{"formula": "V₂ZrMgGe₂", "sg": "I4mm, No. 107", "xc": "PBEsol", "K_0 [GPa]": 127}
{"formula": "Nb₅ZrC₅", "sg": "C2/m, No. 12", "xc": "r2SCAN", "K_0 [GPa]": 259}
{"formula": "lithium zinc antimonide (LiZnSb)", "sg": "F-43m, No. 216", "xc": "r²SCAN+rVV10", "K_0 [GPa]": 53}
{"formula": "AlB₃C₃", "sg": "P2₁/c, No. 14", "xc": "r2SCAN", "K_0 [GPa]": 118}